Calculated properties

With binary-encounter-Bethe (BEB) theory on G0W0 levels//ωB97X-D3(BJ), we obtain for gaseous SiH2(CO) (name: carbonyldihydridosilicon) (remark: not checked against measurements) a kiz (Maxwellian, Te = 2 eV) of 3.6e-16 m³/s, a kiz (Maxwellian, Te = 3 eV) of 2.4e-15 m³/s, a kiz (Maxwellian, Te = 5 eV) of 1.3e-14 m³/s and a kiz (Maxwellian, Te = 10 eV) of 5.9e-14 m³/s.

With LAK on r²SCAN geometries, we obtain for a Ga atom (bonded to 4 O; 3.57 Å from the defect) at interstitial H (charge -1; as a hydroxyl; nearest metals Zn at 2.4 Å, In at 2.7 Å, In at 2.8 Å, In at 2.8 Å and Ga at 3.4 Å) in amorphous In-Ga-Zn-O (In:Ga:Zn = 4:2:3) (remark: such values missed their lab check; a learned potential made the glass; it may ionize in a larger cell; metals trap two of the electrons, and in HSE06 such forms are almost never as stable as charge +1; includes a lasting rearrangement of the glass) a ⁷¹Ga quadrupole coupling C_Q (eQV_zz/h) of 10.5 MHz.

Calculations on the ligand transfer O* + CCl4 → O-CCl3* + Cl*, which hands Cl to a top Ga atom (originally bonded to 3 O) on bare β-Ga2O3(010) (1.37 nm² cell) with rev-vdW-DF2//r²SCAN+rVV10 (remark: not checked against measurements; includes a rearrangement of the surface; its electronic state is in doubt; the path was followed in a higher electronic state; the surface is metastable, as it has a lower form) yield an energy barrier for the back reaction of 2.39 eV.

Calculations on GaSb (F-43m) with 6.25% of the Ga atoms replaced by Si (1.1×10²¹ cm⁻³) (periodic array of neutral dopants, at the undoped r2SCAN+rVV10 lattice, no spin-orbit coupling) with r2SCAN meta-GGA (remark: not checked against measurements; the sampled k-points may miss some valleys) yield an electron Fermi energy (EF − Ec) with the donors replaced by host atoms and their electrons compensated by jellium of 0.645 eV.

Calculations on an In atom (bonded to 6 O; 3.81 Å from the defect) at an O vacancy with one H 2.7 Å away (charge -1; as H on metal; the missing O was bonded to 1 In, 1 Ga and 1 Zn; the metals nearest to the vacant site are Ga at 1.6 Å, Zn at 1.7 Å, In at 2.3 Å, Zn at 3.2 Å and Zn at 3.7 Å) in amorphous In-Ga-Zn-O (In:Ga:Zn = 5:1:6) with r2SCAN meta-GGA (remark: not checked against measurements; a learned potential made the glass; it may ionize in a larger cell; metals trap two of the electrons, and in HSE06 such forms are almost never as stable as charge +1; without the cell's charged background, about 0.2 eV higher per unit of positive charge; with the core hole its sign may differ) yield an In 1s XPS binding energy shift (initial-state approximation) referenced to the mean of all In sites in the defect-free film of -0.23 eV and an In 1s binding energy shift without final-state effects, relative to the same atom in the absence of the defect of -0.29 eV.

Calculations on migration of the F interstitial in AlTa2C (P6_3/mmc) (in the fastest direction, within the (001) plane, under 1 bar of F2, as if the solution stayed dilute and no compound formed) with RPBE + harmonic transition-state theory on rescaled r²SCAN geometries and vibrations (remark: not checked against measurements; one saddle of the network is mostly a move of host atoms, with an assumed prefactor; beyond the dilute limit, so only a formal value) yield a log10 P (permeability in atoms/m/s, T = 100 °C) of 22.5, a log10 P (permeability in atoms/m/s, T = 400 °C) of 20.5 and a log10 P (permeability in atoms/m/s, T = 800 °C) of 19.7.

Calculations on a S atom occupying an O lattice site (S_O) in α-quartz GeO2 (net spin 1 μB at charge +1 and 0 μB at charge 0) with HSE06 hybrid DFT (remark: the same atoms are lower as another defect; such values missed their lab check) yield a FWHM at 0 K of the luminescence from electron capture by a centre of charge +1 of 0.52 eV and an emission FWHM at 0 K for hole capture in charge state 0 of 0.49 eV.

With RPBE on rescaled rev-vdW-DF2 geometries, we obtain for inward migration of N at the mixed Si/Ti-terminated (131) surface of C54-TiSi2 (axes a < b < c, the most weakly bound atom of an adsorbed layer of 5.4 N atoms/nm² (4 per cell), with the others left on the surface, from its most stable site on the surface to that up to 2.15 Å deep) (remark: not checked against measurements; a lower route may have been missed) a zero-point-exclusive overall barrier height of 1.19 eV.

Calculations on brittle cleavage along a (111) sheet of Sc solutes occupying Ir lattice sites in Ir (Fm-3m) (3.91 Sc per nm² or 1 per 4 primitive cells of the plane, neutral cell, cut between atomic planes 2.22 Å apart) with r2SCAN meta-GGA yield a decohesion energy for complete rigid separation of 5.159 J m-2.

Calculations on one adsorbed V atom on an Pd(111) substrate with DFT (PBEsol) (remark: functionals disagree on its spin) yield a nearest-neighbour distance to Pd at the saddle point for the most facile hop of 2.16 Å, a zTS − z_top(clean) for the lowest-barrier hop of 1.36 Å, a Bader partial charge at the lowest-barrier hop's transition state of 1.04 e and an absolute Hirshfeld spin moment of the adatom at the saddle point of the easiest hop of 0.00 μB.

Calculations on the transition state of the gas-phase oxidative addition Rh(EtCp) + HF → RhH(EtCp)F (triplet path) with ωB97X-D3(BJ) yield an imaginary-mode wavenumber (magnitude) of 987 1/cm, a net charge of the first reactant fragment from Hirshfeld population analysis of 0.24 e and an integrated spin density on the atoms of reactant 1 of 1.86.

Calculations on the post-reactive complex for GaH2(CH3) + AlH3 → GaH3 + AlH2(CH3) (ligand exchange, gas phase) (singlet) with ωB97M-V//ωB97X-D3(BJ) (remark: not checked against measurements) yield a H − H(separated reactants) at 298 K of -134.6 kJ mol⁻¹.

With r²SCAN ΔSCF on r²SCAN+rVV10 geometries, we obtain for a surface O atom (bonded to H and Hf, and to Si of the adsorbate; 0.3 Å above the adsorbate-free surface's top heavy atom) beside intact adsorbed SiMeCl3 on hydroxylated monoclinic HfO2(-111), with 2.3 terminal OH and 2.3 bridging OH per nm² (coverage 0.76 per nm²) (remark: its lab check passed, but had no case like this; at best metastable, as a reacted form is lower) an O 1s binding energy (referenced to the vacuum level of the adsorbate-free surface, calibrated to one measured line) of 538.21 eV, a binding energy offset of the oxygen 1s photoemission peak from the substrate's own peak of 3.00 eV, an O 1s core-level shift excluding final-state screening, relative to the same line of the substrate of 1.80 eV and a core-hole screening contribution to the O 1s BE shift relative to the substrate signal of 1.20 eV.

Calculations on a free-standing ZrO2 slab (parent phase: polar orthorhombic Pca21, orientation: (111), cation layers: 6) (polar axis c, 1×2 cell, with 2 × (OH⁻ added on the positive face and H⁺ added on the negative face), doped with 2 La for Zr and 1 O vacancy per 92 Å² cell, dopants in the outermost cation layer at the polarization's positive face) with PBEsol on r²SCAN+rVV10 geometries (remark: not checked against measurements) yield a dopant solution energy (source: hexagonal La2O3, sink: monoclinic ZrO2) of -1.475 eV per La.

Calculations on Al(Me-amd)(CH3)2 on the Al/Ru-terminated RuAl(110) surface (Me-amd: N,N'-dimethylacetamidinate) with r²SCAN+rVV10//rev-vdW-DF2 (remark: the same calculation in rev-vdW-DF2 missed its lab check on binding energies; some starts fell apart, so it may be short-lived; the slab's lower magnetic state isn't used) yield a ΔG_ads (harmonic approximation, 200 °C, 10 Pa) of -0.79 eV, a ΔG_ads (harmonic approximation, 300 °C, 10 Pa) of -0.45 eV and a ΔG_ads (harmonic approximation, 400 °C, 10 Pa) of -0.10 eV.

Calculations on a substrate-free layer, 0.85 nm thick, parallel to the (01-12) plane of Al3Pt2 (P-3m1) (12 atomic layers, 300 K, current along [2-1-10]) with r2SCAN meta-GGA (remark: not checked against measurements) yield a Sharvin conductance per unit width with EF shifted by -0.2 eV of 5.51 G₀/nm, a Sharvin conductance per unit width with EF shifted by -0.1 eV of 5.71 G₀/nm, a Sharvin conductance per unit width with EF shifted by +0.1 eV of 5.41 G₀/nm and a Sharvin conductance per unit width with EF shifted by +0.2 eV of 4.68 G₀/nm.

With r²SCAN+rVV10, we obtain for the etch step (*Ge)2Ge(OH)2 + H2O(g) → (*Ge)Ge(OH)3 + *GeH (H2O breaking the Ge-Ge back bond; once the site has reacted with 1 H2O) on Ge(111), with one H on each top Ge atom (1.25 nm² cell) a ΔZPE‡ (relative to the adsorbed state) of -0.16 eV, a change in zero-point energy from the separated reactants to the transition state of -0.06 eV, a ΔZPE for reactant adsorption of 0.11 eV and a zero-point term in the energy of reaction, referenced to the separated reactants of -0.01 eV.

Calculations on substitutional Al on the Ni site at the coincidence-site-lattice interface between Si-terminated NiSi2(111) and Ti-terminated TiN(111) (substituting for Ni 1.7 Å from the interface plane, one solute atom per 0.88 nm², matched at 7:12 surface cells, rotated by 10.9°, TiN strained by -2.8% and -2.8%) with r2SCAN meta-GGA (remark: not checked against measurements; an idealized interface, with no sites tried inside the TiN) yield an E_seg vs. substitutional solute in bulk NiSi2 (E_seg < 0: segregation favored) of -0.49 eV.

Calculations on wurtzite GaN with Zn on 25% of the cation sites and Ge on 25% of the cation sites (stress-free, one quasi-random Ga24Zn12Ge12N48 cell, single domain) with DFT-LDA (remark: the same calculation in r2SCAN+rVV10 missed its lab check) yield a piezoelectric charge constant d33 of 2.6 pm/V, a piezoelectric charge constant d31 of -1.5 pm/V, a piezoelectric charge constant d15 of -3.4 pm/V and a film piezoelectric modulus d33,f under substrate clamping, along c of 1.88 pm/V.

Calculations on the pre-reactive complex of the abstraction MoO2F2 + SiCl3 → MoO2F + SiCl3F in the gas phase (doublet) with PW6B95-D3(BJ)//ωB97X-D3(BJ) (remark: not checked against measurements) yield a H − H(separated reactants) at 298 K of -14.4 kJ mol⁻¹.

Calculations on plasma-free ALD of Rh metal on Rh(100) with the Rh(I) precursor CpRh(CO)2 and O2 (doses: 10 Pa for 2 s then 100 Pa for 10 s, with 5 s purges) with a mean-field microkinetic model on RPBE//rev-vdW-DF2 (worse than guessing on published processes) (remark: this model missed its lab check; the precursor already loosens a ligand as it lands; the model has no sink for the precursor's carbon, so any that stays limits growth; saturation is unsure, as dense layers rebuild the surface) yield an onset temperature of the ALD window in a scan from 50 to 400 °C of 175 °C.

Calculations on F_O in amorphous Ga-Zn oxide (Ga:Zn = 1:2) (mean over 5 sites with 1 Ga + 1 Zn around the defect's anion, Fermi level at the conduction band minimum, against ½F2 and ½O2) with HSE06 hybrid DFT (remark: a learned potential made the glass; not checked against measurements; some of its traps are shallow in r2SCAN, and may ionise in a larger cell) yield a defect formation energy, q = -1 of 0.13 eV.

Calculations on one impact of a neutral 25 eV Ar atom on β-Si3N4(0001) slab with 6.0 Si–H groups and 6.0 NH groups per nm² (incident along the normal, on a line that passes 0.10 Å from H 0.6 Å above the top and 0.53 Å from N 0.2 Å below the top, slab at 0 K, depths below the host's highest atom, negative above it) with r²SCAN molecular dynamics (remark: one trajectory, not a mean) yield a kinetic energy (KE) of the bombarding particle after 42.2 fs of 2.98 eV, a kinetic energy (KE) of the bombarding particle after 63.5 fs of 1.04 eV, a kinetic energy (KE) of the bombarding particle after 101.6 fs of 2.98 eV, a kinetic energy (KE) of the bombarding particle after 130.4 fs of 4.10 eV, a kinetic energy (KE) of the bombarding particle after 143.7 fs of 4.30 eV and a kinetic energy (KE) of the bombarding particle after 170.3 fs of 4.38 eV.

With HSE06-D3(BJ)//r²SCAN+rVV10, we obtain for the reaction La(tfac)* + 2 Cl* → La vacancy + LaCl2(tfac)(g) (tfac = trifluoroacetylacetonate) at a top La atom (originally bonded to 8 Cl) on LaCl3(10-10) (1.96 nm² cell) (remark: not checked against measurements) an energy change on desorption of the etch product of 4.70 eV.

With r²SCAN molecular dynamics, we obtain for one impact of a neutral 25 eV Ne atom on clean (111)-oriented copper surface (incident along the normal, on a line that passes 0.71 Å from Cu at the top and 1.90 Å from Cu at the top, slab at 0 K) (remark: the pseudopotentials make the closest collision's repulsion too low; one trajectory, not a mean) a kinetic energy of the scattered Ne of 9.41 eV, a fraction of incident energy retained by the reflected Ne of 37.6 %, a Ne reflection angle (from the surface normal) of 34 degrees and a θ_scat of reflected Ne (measured from the incident direction) of 146 degrees.

With LAK on r²SCAN geometries, we obtain for an In atom (bonded to 6 O; to 4 O without the defect; 3.90 Å from the defect) at an O vacancy (charge +2; the missing O was bonded to 3 In; nearest metals In at 2.0 Å, In at 2.5 Å, In at 3.4 Å, In at 3.5 Å and In at 3.7 Å) in amorphous In-Zn mixed oxide with a molar In-to-Zn ratio of 2:1 (remark: such values missed their lab check, which had only other elements; a learned potential made the glass) a QCC C_Q for In-115 of 251 MHz.

Calculations on one impact of a neutral 25 eV Ar atom on initially bare W(110), after adding 7.1 Cl per nm² (incident along the normal, aimed at a point 0.1 Å from the highest atom, which is Cl, on a line that passes 0.08 Å from Cl 1.9 Å above the top and 1.30 Å from W 0.1 Å below the top, slab at 0 K, depths below the host's highest atom, negative above it) with r²SCAN molecular dynamics (remark: one trajectory, not a mean) yield a kinetic energy (KE) of the bombarding particle after 1.2 fs of 25.01 eV, a kinetic energy (KE) of the bombarding particle after 7.1 fs of 24.89 eV, a kinetic energy (KE) of the bombarding particle after 13.1 fs of 23.73 eV, a kinetic energy (KE) of the bombarding particle after 19.4 fs of 16.88 eV, a kinetic energy (KE) of the bombarding particle after 24.2 fs of 7.39 eV and a kinetic energy (KE) of the bombarding particle after 36 fs of 0.14 eV.

Calculations on P-4m2 Si3Ge with 7.5×10²⁰ Zn atoms/cm³ occupying 2.08% of the Si positions (ordered alloy, periodic array of neutral dopants, site beside 2 Si and 2 Ge, at the undoped r2SCAN lattice, site symmetry mm2, no spin-orbit coupling) with r2SCAN meta-GGA (remark: not checked against measurements; another form is close in energy, and other methods may prefer it) yield a Fermi energy measured down from the top of the valence band in the dopant-free host with as many holes and a uniform neutralizing background of 0.427 eV.

With HSE06 on r²SCAN geometries, we obtain for an H atom (of a hydroxyl; nearest O at 0.981 and 1.80 Å; its O has In at 2.09 Å (which has 5 O), In at 2.12 Å (6 O)) at an O vacancy holding two H (charge +2; as one H on metal and a hydroxyl; the missing O was bonded to 2 In and 2 Ga; nearest metals Ga at 1.9 Å, In at 2.2 Å, In at 2.3 Å, Ga at 3.3 Å and Ga at 3.5 Å) in amorphous In-Ga mixed oxide with a molar In-to-Ga ratio of 2:1 (remark: such values missed their lab check, which had only other elements; a learned potential made the glass) a ²H NMR quadrupolar coupling parameter C_Q of 0.243 MHz and an EFG asymmetry parameter η of 0.07.

With rev-vdW-DF2, we obtain for carbon adatom on chlorine-precovered molybdenum (110) (8.9 × 10¹⁴ Cl atoms/cm²) (1.12 nm² cell) (remark: the surface itself rearranges; the layer rearranges into a higher form than its reference, and a lower one may exist) a shortest adsorbate-to-substrate C–Mo bond distance of 1.98 Å.

With PBEsol on HSE06 geometries, we obtain for an Al atom occupying a Si lattice site paired with a F atom occupying an O lattice site (Al_Si–F_O) in zircon-type ZrSiO4 (charge -1, spin 1/2, about Cs symmetry, nucleus: O with 1 Si at 1.61 Å and 2 Zr at 2.16 to 2.19 Å, 2.16 Å from the atom with the most spin) an isotropic ¹⁷O hyperfine constant A_iso of 6.03 MHz, an anisotropic ¹⁷O hyperfine coupling constant b (A∥ = a + 2b) of -1.13 MHz and an atomic spin population (Voronoi partitioning) of 0.031 electrons.

With LDA on PBEsol geometries, we obtain for a random distribution of interstitial carbon in AlCo (Pm-3m) (6.1 per 100 lattice sites, begun with parallel moments) (remark: not fully relaxed) a site-averaged absolute magnetic moment of 0.07 μB and a maximum magnitude of the on-site magnetic moment of 0.48 μB.